Within DFT-PBE, a nanosheet of ZrSnS2Se2 (remark: doubtful) is found to have a workfunction of 5.9 eV.
Within DFT (LDA), a nanosheet of WReS4 is found to have a workfunction of 4.6 eV.
A nanosheet of NbTeSe was studied in DFT (LDA) (remark: doubtful), where its workfunction equals 5.3 eV.
A nanosheet of VFeBr6 was studied in RPBE, where its workfunction equals 5.8 eV.
A nanosheet of ordered TiSe0.25S1.75 (uniaxial strain of +1.5% parallel to the shortest primitive vector, no Poisson relaxation) was studied in DFT (LDA), where its workfunction equals 5.8 eV.
A nanosheet of RuFeBr6 (under an in-plane biaxial strain of -1.6%) was studied in hybrid DFT (HSE06) (remark: doubtful: this k-mesh is coarse for a metal), where its workfunction equals 6.0 eV.
Within PW91+SOC, a nanosheet of MoReS4 (under an in-plane biaxial strain of -1.6%) is found to have a workfunction of 4.6 eV.
Within PBE+D3(BJ), a nanosheet of ordered MoSe0.5Te1.5 (remark: doubtful) is found to have a workfunction of 4.4 eV.
Within DFT (r2SCAN), a nanosheet of TiSTe (lattice fixed to that of HfSTe) (remark: doubtful) is found to have a workfunction of 5.4 eV.
A nanosheet of MnPS3 was studied in DFT-PBEsol (remark: not the ground state), where its workfunction equals 5.1 eV.
A nanosheet of PtSSe was studied in DFT-PBEsol (remark: doubtful), where its workfunction equals 4.7 eV.
A sheet of WMoTe4 (+1% biaxial strain in its plane) was studied in PW91, where its workfunction equals 4.6 eV.
Within DFT-PBE, a nanosheet of ordered TaTe1.5Se0.5 (remark: doubtful) is found to have a workfunction of 4.5 eV.
A nanosheet of ordered Sn0.5Ge0.5Bi2Se4 (under an in-plane biaxial strain of +1%) was studied in DFT-PBE (remark: doubtful), where its workfunction equals 5.7 eV.
Within SCAN, a nanosheet of NbSe2 (uniaxial ε = +1% along the shortest lattice translation) is found to have a workfunction of 5.7 eV.
A nanosheet of Ge was studied in hybrid DFT (HSE06) (remark: doubtful: this k-mesh is coarse for a metal), where its workfunction equals 5.2 eV.
Within AM05, a nanosheet of Ti2GeO2 (lattice fixed to that of Ta2GeO2) is found to have a workfunction of 5.3 eV.
A nanosheet of NbO2 (under an in-plane biaxial strain of -0.5%) was studied in DFT-PBE, where its workfunction equals 7.1 eV.
Within DFT-PBEsol, a sheet of NiO is found to have a workfunction of 4.9 eV.
Within DFT-PBE, a sheet of CdFeBr4 (on the lattice of MnFeBr4) is found to have a workfunction of 5.2 eV.
A nanosheet of NbWMo2S5Se3 was studied in DFT-PBE (remark: doubtful), where its workfunction equals 5.6 eV.
Within DFT-PBEsol, a sheet of NbSSe (remark: doubtful) is found to have a workfunction of 5.9 eV.
A sheet of TiSnSSe3 (+3% uniaxial strain along a shortest lattice vector) was studied in DFT (r2SCAN), where its workfunction equals 6.2 eV.
A sheet of SnSTe was studied in DFT-PBEsol (remark: doubtful), where its workfunction equals 4.9 eV.
Within DFT-PBE, a nanosheet of VNbS4 (uniaxial ε = +1% along the shortest lattice translation) is found to have a workfunction of 5.9 eV.
Within r²SCAN+rVV10, a nanosheet of SnVS4 is found to have a workfunction of 6.3 eV.
Within DFT-PBE, a nanosheet of SnTeSe is found to have a workfunction of 5.1 eV.
Within rVV10, a nanosheet of PbGeSe2Te (lattice fixed to that of PbSnSe2Te) (remark: doubtful) is found to have a workfunction of 5.8 eV.
A nanosheet of Sn2VS4Se2 was studied in DFT (LDA) (remark: doubtful), where its workfunction equals 6.0 eV.
Within DFT-PBEsol, a nanosheet of SrZrTe6 (under an in-plane biaxial strain of +1.5%) (remark: doubtful) is found to have a workfunction of 4.5 eV.
A nanosheet of ZrSeTe (under an in-plane biaxial strain of -1%) was studied in PW91, where its workfunction equals 5.0 eV.
Within DFT-PBE, a nanosheet of Cu2WBr6 is found to have a workfunction of 4.8 eV.